DFT results

| Compound | Symmetry | Case | Functional | Remark | Result |
|---|---|---|---|---|---|
| Nb₃TeI₇ | P3m1 | F_I defect, 3d site at (0.83, 0.17, 0.74) | DD-RSH-CAM | - | trap level E_t − E_v (0/1+) 0.35 eV; trap depth E_c − E_t (0/1+) 0.99 eV |
| (101) Sr₂IrO₄ surface | I4/mmm | terminated by a half-occupied layer of O, with Sr beneath | DFT (r2SCAN) | - | vacuum work function 2.9 eV |
| IrSbAs | P21/c | self-trapped electron | DFT (r2SCAN) | no self-trapped carrier was found | energy gain of the trapped state over the delocalized state 0.00 eV |
| LaTa3O9 | Pnma | F on O's site, site 4c at 0.44 0.25 0.52 | r2SCAN with HSE06 band edges | further charges may be stable | number of unpaired electrons in the +1 charge state 0.00; number of unpaired electrons in the 0 charge state 1 |
| Sc0.125Bi0.875VO4 | I41/amd | random alloy | DFT (r2SCAN) | - | average nearest-neighbor distance d(Sc–O) 2.29 angstrom; average nearest-neighbor distance d(Bi–O) 2.44 angstrom |
| (001) C₈H₄N₄O₂Pb surface | C222₁ | terminated by 2 H, with O beneath, from the bulk band edges | hybrid DFT (HSE06) | - | E_vac − E_VBM 7.0 eV |
| Ba3SrIrO6 | R-3c | (02-21) surface, ending in O over O, BaSrO (out of BaSrO2) and O, from the bulk band edges | DFT (r2SCAN) | - | E_vac − E_VBM 3.0 eV |
| MnPS₄ | C2/m | - | r2SCAN+rVV10 | - | calculated 1L band gap 0.00 eV |
| ZnO | P6₃mc | Be hopping between interstitial positions, wurtzite, charge state +2 | DFT (r2SCAN) | - | (0 0 1) in-plane migration barrier 0.73 eV; 3D migration energy E_m (upper bound) 0.96 eV |
| ErPdAs | Pnma | Pt as a dilute alloying solute | DFT (r2SCAN) | it replaces Pd | enthalpy of solution at saturation 0.23 eV; misfit volume ΔV -0.2 Å³ per solute atom |
| (100) PbSnS₃ surface | Pnma | Pb-terminated, with S (out of SnS), S, Sn (out of SnS), S, Pb and S beneath, from the bulk band edges | r2SCAN+rVV10 | - | E_vac − E_CBM 3.2 eV |
| kyanite (Al₂SiO₅) | P1̄ | V_Al defect, Wyckoff position 2i (0.04, 0.32, 0.3) | hybrid DFT (HSE06) | - | emission FWHM at 300 K for electron capture in charge state -2 0.85 eV |